nitrided SiO2 on the polar faces of 4H-SiC, Si atom (bonded to 3 O at 1.65 to 1.69 Å and 1 Si at 2.56 Å; 1.4 Å from the defect's centre; 5.6 Å into the amorphous SiO2 from the interface at the Si face (0001) of 4H-SiC) at an O vacancy (charge 0; 5.4 Å into the amorphous SiO2 from the interface at the C face (000-1) of 4H-SiC) in a stack by PBEsol ΔSCF on HSE06 geometries (remark: atoms' shifts narrowly missed their lab check; one small model of the interface; the frozen core made Si's shifts 12% too large in test molecules) => Si 2p core-level shift relative to the same atom in the defect-free structure -0.47 eV, initial-state term of ΔE_B(Si 2p) relative to the same atom in the defect-free model 0.08 eV, final-state contribution to the Si 2p core-level shift relative to the same atom without the defect -0.55 eV